Formula	Symmetry	Theory	Formation energy [eV/atom]
tetragonal Sc₂IrO₆	P4₂/mnm	r2SCAN meta-GGA	-2.42
monoclinic Y₂Pt₃Si	P2₁/c	r2SCAN meta-GGA	-1.27
monoclinic InBS₃	P2₁/c	r2SCAN+rVV10	-0.56
Na7AgPd4Te7Se	Cm	r2SCAN+rVV10	-0.71